the gas-phase reaction SiCl3OCH(CH2N(CH3)2)(CH3) → CH3CHCHN(CH3)CH3 + SiCl3OH was studied in r2SCAN-D4//PBE0-D3(BJ) (remark: the same calculation in ωB97M-V missed its lab check on main-group barriers), where its ΔH‡(298 K), single step equals 209.4 kJ/mol.

Within DFT-r2SCAN, an O atom (bonded to 1 In, 1 Ga and 2 Zn; 2.66 Å from the defect) at interstitial H (charge +1; as a hydroxyl; nearest metals In at 2.5 Å, Ga at 2.5 Å, Zn at 2.5 Å, In at 2.5 Å and In at 3.0 Å) in InGaZnO4 (amorphous) (remark: such values missed their lab check; a learned potential made the glass) is found to have a C_Q(¹⁷O) of -2.02 MHz and an EFG asymmetry parameter η of 0.24.

Within rev-vdW-DF2, Al(CH3)2Cl adsorbed on an aluminum-terminated γ-TiAl(110) slab (remark: this method missed its lab check on binding energies) is found to have a harmonic-oscillator adsorption free energy at 10 Pa, 200 °C of 0.08 eV, a harmonic-oscillator adsorption free energy at 10 Pa, 300 °C of 0.35 eV and a harmonic-oscillator adsorption free energy at 10 Pa, 400 °C of 0.63 eV.

Within r2SCAN+rVV10 with PBEsol's Born charges and ε∞, rutile-phase TiO2 containing 1 In in place of Ti and 1 F in place of O per 8 formula units (most stable configuration found, fully relaxed cell, monoclinic Cm, parent rutile axes with a ≤ b, monodomain, constant strain, T = 0 K) (remark: this method missed its lab check; undoped rutile TiO2 comes out much too soft) is found to have a mean zero-frequency dielectric permittivity ε(0) of 119, an a-axis static dielectric constant of 145, an εb(0) of 145 and a c-axis static κ of 66.3.

One CO molecule in hydrogenated amorphous silicon, with 10% H (modelled as H12Si108) (at one cell's lowest site, centred 2.63 Å from the nearest atom of the undisturbed glass, closest contact O to H 2.65 Å) was studied in r2SCAN+rVV10 (remark: not checked against measurements; a learned potential made the glass; for the intact gas, which may also react with the glass), where its solution energy E_sol (gas-phase reference, negative = bound) equals -0.34 eV and its ZPE term in the dissolution energy equals 0.03 eV.

MoNCl3* → MoNCl2* + Cl* on the Mo/N-terminated β-Mo2N(001) surface was studied in harmonic transition-state theory on rev-vdW-DF2 (remark: this method missed its lab check on barriers), where its log10 kf(200 °C) in s⁻¹ equals 10.8, its log10 kf(300 °C) in s⁻¹ equals 11.2, its log10 kf(400 °C) in s⁻¹ equals 11.5 and its log10 of the site-normalized backward rate constant in s⁻¹ at unit coverages, 300 °C equals 11.9.

The reaction RuCp2 → Ru(C5H5)* + C5H5* (RuCp2 = bis(cyclopentadienyl)ruthenium) on pristine TiN(100) (slab cell with a surface area of 1.16 nm²) was studied in r2SCAN+rVV10 (remark: this method missed its lab check on barriers; a structure isn't fully relaxed), where its activation energy Ea referenced to the adsorbed state equals 2.25 eV and its transition-state energy referenced to the reactants at infinite separation equals 1.48 eV.

Within RPBE//rev-vdW-DF2, the reaction Ni(dmap)2* → Ni(dmap)* + dmap* on Ni(111) (dmap: 1-dimethylamino-2-propoxide) (remark: this method puts whole depositions too far uphill) is found to have a reaction energy with each species adsorbed separately of -0.57 eV.

The etch step (*Si)GeCl3 + Cl(g) → *Si• + GeCl4(g) (Cl• breaking the last Ge-Si back bond, from the Ge side; once the site has reacted with 2 Cl2; Ge in place of the reacting Si atom) on Si(100)-(2×1), with one Cl on each dimer atom (1.18 nm² cell) was studied in HSE06-D3(BJ)//r2SCAN+rVV10 (remark: not checked against measurements; includes the strain of a crowded layer; its electronic state is in doubt; without the halogen atom's spin-orbit coupling), where its energy of the adsorbed products relative to the separated reactants, before desorption equals -3.95 eV.

HfO2 in the polar orthorhombic Pca2_1 structure with Y replacing 6.25% and Sc replacing 6.25% of the cations, charge-balanced by vacancies on 3.12% of the O sites (σ = 0, single SQS configuration, Hf28Y2Sc2O62) was studied in DFT-HSE06 (remark: not checked against measurements), where its a lattice parameter equals 5.245 Å, its unit-cell parameter b equals 5.049 Å and its lattice constant c equals 5.101 Å.

The etch step (*N)2(*NH)SiF + HF(g) + H2O(g) → (*N)2SiF2···*NH2 + H2O(g) (HF adding across the Si-N back bond (to *NH), with H2O as the proton's relay) on OH/NH-terminated β-Si3N4(0001) (6.0 OH/nm², 6.0 NH/nm²) (1.50 nm² slab model) was studied in RPBE//r2SCAN+rVV10 (remark: not checked against measurements; the surface is metastable, as it has a lower form), where its energy of co-adsorption of both molecules prior to reaction (exothermic negative) equals -0.60 eV, its ΔE_rxn with reactants and products at infinite separation equals 0.82 eV, its reaction energy ΔEr (free reactants to adsorbed products, desorption excluded) equals 0.90 eV and its energy required to desorb the volatile reaction product equals -0.08 eV.

The reaction HfCp(NMe2)3 → C11H22HfN3* + H* (by C-H scission; HfCp(NMe2)3 = (cyclopentadienyl)tris(dimethylamido)hafnium) at a full inhibitor layer of 1,3-dimethylimidazol-2-ylidene (bound by IMe → C5H7N2* + ½ H2; 3.4 per nm²), less one molecule per cell, on bare Cu(111) surface (1.48 nm² supercell, gas pressure 10 Pa) was studied in transition-state theory on optB88-vdW//r2SCAN+rVV10 (remark: not checked against measurements; a higher saddle may lie on the way; a product has no bond to the surface, and might desorb; an unconfirmed saddle; assumes that the H is carried off; the inhibitors move aside, over an unknown barrier; with estimated vibrations), where its log10(net TOF / s⁻¹) at 150 °C, without competing reactions equals -10.4, its log10(net TOF / s⁻¹) at 250 °C, without competing reactions equals -8.9 and its log10(net TOF / s⁻¹) at 350 °C, without competing reactions equals -7.8.

Within CCSD(T)//ωB97X-D3(BJ), the reaction RhCl2(OH)(g) + e⁻ → RhCl2⁺(g) + OH(g) + 2e⁻ (remark: not checked against measurements; some of this molecule's thresholds have a large triples correction; a ground state's spin is unsure) is found to have a thermodynamic threshold (T = 0 K) of 12.43 eV.

A substitutional scandium impurity at the hafnium site in monoclinic HfO2 (#14) (charge state -1) was studied in DFT-r2SCAN, where its Sc-O bond length (2 nearest O atoms) equals 2.06 Å, its Sc–O bond-stretching force constant (2 nearest O neighbours) equals 4.3 eV/Å², its Sc–O distance (3rd nearest O atom) equals 2.16 Å, its k_stretch(Sc–O) for the 3rd nearest O equals 2.1 eV/Å², its interatomic distance r(Sc–O) to the 4th closest O atom equals 2.18 Å and its Sc–O stretching force constant for the 4th nearest O atom equals 1.8 eV/Å².

a free pair of neutral argon and tungsten atoms (ΔE = E_pair − ΣE_atom, lowest electronic state identified) was studied in scalar-relativistic r2SCAN (remark: not checked against measurements; lacks spin-orbit coupling, which matters here), where its pair interaction energy at an interatomic distance of 2.8 Å equals 0.196 eV, its pair interaction energy at an interatomic distance of 3 Å equals 0.093 eV and its pair interaction energy at an interatomic distance of 3.25 Å equals 0.027 eV.

Within DFT-HSE06, the vacancy-fluorine pair (V_O–F_O) in zircon-type HfSiO4 (charge-state-specific ground-state geometry) (remark: its two charges lie on unlike sites or axes; not checked against measurements) is found to have a trap level Et − Ev (1-/1+) of 5.62 eV, a pressure dependence of the (+1/-1) level above EV, d(ET − EV)/dP of 9 meV/GPa and a linear pressure coefficient of E_CBM − ε(+1/-1) of 16 meV/GPa.